Simulation summary

TmSnGe (space group Cmcm) was studied in DFT (r2SCAN), where its worst-axis ρ0λ equals 24.8 ×10⁻¹⁶ Ω m².

Mo₂NiRh₉ (space group P-1, #2) was studied in DFT (r2SCAN), where its worst-axis ρ0λ equals 15.4 ×10⁻¹⁶ Ω m².

MgScTa₂N₄ (space group P2/m, #10) was studied in DFT (r2SCAN), where its worst-axis ρ0λ equals 20.4 ×10⁻¹⁶ Ω m².

Within DFT (r2SCAN), Y₂TaRu₃ (space group Cmmm, #65) is found to have a worst-axis ρ0λ of 18.7 ×10⁻¹⁶ Ω m².

MnCr₂VTe₆ (space group R3, #146) was studied in r2SCAN+rVV10, where its worst-axis ρ0λ equals 57.5 ×10⁻¹⁶ Ω m² and its transport spin polarisation equals 59 %.

Y₆ScIn₂ (space group C2/m, #12) was studied in DFT (r2SCAN), where its worst-axis ρ0λ equals 83.3 ×10⁻¹⁶ Ω m².

Within DFT (r2SCAN), CeGa₆ (space group P4/nbm, #125) is found to have a worst-axis ρ0λ of 70.2 ×10⁻¹⁶ Ω m².

PdCu₅Al₆ (space group Cmmm, #65) was studied in DFT (r2SCAN), where its worst-axis ρ0λ equals 17.7 ×10⁻¹⁶ Ω m².

Within DFT (r2SCAN), NbCrCo (space group Imma, #74) is found to have a worst-axis ρ0λ of 12.4 ×10⁻¹⁶ Ω m².

Within r2SCAN+U, Ce5Zr2O12 (space group C2/m) is found to have a worst-axis ρ0λ of 329 ×10⁻¹⁶ Ω m² and a transport spin polarisation of 100 %.

Within DFT (r2SCAN), VRh5In4 (space group P4/mmm) is found to have a worst-axis ρ0λ of 22.0 ×10⁻¹⁶ Ω m².

Within DFT (r2SCAN), HoPtAl (space group Pnma) is found to have a worst-axis ρ0λ of 26.2 ×10⁻¹⁶ Ω m².

VCuGe₂ (space group P4/nmm, #129) was studied in DFT (r2SCAN), where its worst-axis ρ0λ equals 59.0 ×10⁻¹⁶ Ω m².